Simulation summary

Crystal & Theory & Remark & Result \\
\hline
formation of cyclo[CH2CH2CH2CH2CH2CH2CH2CH]* and H* from cyclo[CH2CH2CH2CH2CH2CH2CH2CH2]* on the Ir(100) facet & harmonic transition-state theory on RPBE//rev-vdW-DF2 & - & log10 of the site-normalized backward rate constant in s⁻¹ at unit coverages, 300 °C 7.0; log10 of the reactive sticking coefficient at 300 °C -10.5 \\
the reaction CH3CCHCCH3* → CH3CCHCCH2* + H* on Al/Cu-terminated θ-CuAl2(101) & harmonic transition-state theory on rev-vdW-DF2 & this method missed its lab check on barriers & log10 of the site-normalized backward rate constant in s⁻¹ at unit coverages, 300 °C 5.3 \\